Computed values

[B1WC] Cs2BrClF12 [R-3]: calculated E_gap = 4.88 eV
[HSE] SnIrRuMg [F-43m], (110) facet, 6.7 Å film: density of electronic states g(E) within roughly 0.2 eV on either side of the Fermi level = 0.286 states/eV per atom
[LDA] YInAl2N4 [I-4], neutral In vacancy, 40-atom cell: total magnetization of the cell = 2.999 Bohr magnetons, largest single-site spin moment (m_max) = 0.354 Bohr magnetons
[LAK] InRh3Mg3 [R-3m] (remark: doubtful: it includes the strain energy of another functional's geometry): formation enthalpy = -0.51 eV per atom
[HSE] ordered Mg0.2Cd0.8Se [I-4], (100) facet, 9.6 Å film: surface energy per unit area = 0.64 J m⁻²
[HSE03] ZnYGe [P6_3/mmc], substitutional Cu impurity at the Zn site, 1 in 12: density of electronic states g(E) within roughly 0.4 eV on either side of the Fermi level = 0.199 states/eV per atom
[HSEsol] ordered Si0.5Sn0.5 [Pnnm], (010) facet, 12.7 Å film, hydrogen-capped: calculated E_gap = 1.43 eV
[SevenNet-0 (machine-learned potential)] NiAg3Cu2Al8 [Pm] (remark: doubtful: it relaxed to a cell whose proportions differ from the given one's by over 8%): volume = 15.7 Å^3/atom
[GGA-PBEsol] β-InSe [P63/mmc], Nb substituting for In, 1 in 16 (remark: doubtful: the moment doesn't fit the electron count, so bands are partly filled on this k-mesh): total magnetization of the cell = 1.867 Bohr magnetons, largest single-site spin moment (m_max) = 1.730 Bohr magnetons
[r2SCAN+D3(BJ)] Ti2NAs [R3m], (11-20) facet, 4.7 Å film: EA = 4.14 eV
[r²SCAN] Sn2InAu4 [Pbam], substitutional Ag impurity at the Au site (next to 2 Au, 2 In and 3 Sn), 1 in 16: a-axis length = 7.659 angstrom, b = 10.37 angstrom, unit cell dimension c = 4.021 angstrom, mean distance between the dopant and its 7 nearest neighbours = 2.903 angstrom, relative variation of the volume per atom = 0.061 %
[r2SCAN+D3(BJ)] YHOSe [P2_1/m], (110) facet, 12.5 Å film: surface energy per unit area = 1.13 J m⁻²
[r²SCAN] TiZrThO6 [Cm] (remark: doubtful): electron effective mass m* = 3.82 m0
[GGA-PBEsol] In2Zn3Se6 [R3], substitutional Zr impurity at the In site (site 2 of 2), 1 in 6: calculated maximum bandgap in the neighbourhood of the Fermi energy = 1.047 eV, calculated HOMO-LUMO gap = 0.000 eV
[r²SCAN] MnTiBa2Se6, (10-10) thin film, about 12 Å thick (remark: not the ground state): WF = 4.16 eV
[MS-PBEl] RuOs3Ti2Si2 [Pn-3m]: formation energy referenced to the Fm-3m phases of TiRu2Si and TiOs2Si = -0.975 meV per atom